DFT results

HSEsol predicts that Ti<sub>2</sub>Nb<sub>3</sub>N<sub>5</sub>(010) [C2/m] (4.3 Å slab) has a calculated band gap of 0.0 eV.

B3PW91 predicts that Ir<sub>Sr</sub> in rock-salt SrO (1 out of 27) (remark: doubtful) has a calculated widest gap near the Fermi level of 1.711 eV. As measured, undoped SrO (Fm-3m) has a band gap of 5.8 eV.

DFT (r2SCAN) gives VCr2Fe6 [Immm] (remark: doubtful) an energy of formation of 0.1 eV/atom.

DFT (r2SCAN) gives a neutral Mg vacancy in MgCdTe2 [Pmn21] (32-atom cell) (remark: doubtful: the moment doesn't fit the electron count, so bands are partly filled on this k-mesh) a calculated widest gap near the Fermi level of 1.840 eV and a calculated gap between filled and empty levels of 0.000 eV.